DFT results

We ran r2SCAN+rVV10 on rhombohedral Al6 C3 N2 [R-3m, No. 166] and found that its density is 3.05 g/cc, its formation energy ΔE_cp relative to the most competing phases is 102 meV per atom and its atomisation energy per atom is 5.67 eV per atom. As measured, Al6 C3 N2 (R-3m) has a density of 3.076 g/cm³ (X-ray density, X-ray diffraction).
When cubic Fe1 Ir1 [Pm-3m, No. 221] is calculated with r²SCAN, the density is 15.41 g/cc, the formation energy ΔE_cp relative to the most competing phases is -56 meV per atom, the atomisation energy per atom is 6.09 eV per atom and the total density of states (TDOS) at E_F is 0.24 per eV per atom.
When tetragonal Be2 Cd1 Hg1 S4 [I-42m, No. 121] is calculated with r2SCAN+rVV10, the density is 4.97 g/cc, the formation energy ΔE_cp relative to the most competing phases is 93 meV per atom and the atomisation energy per atom is 3.55 eV per atom.
We ran r²SCAN on cubic Be13 Pa1 [Fm-3c, No. 226] and found that its density is 4.35 g/cc, its formation energy ΔE_cp relative to the most competing phases is -83 meV per atom, its atomisation energy per atom is 4.11 eV per atom and its total density of states (TDOS) at E_F is 0.30 per eV per atom.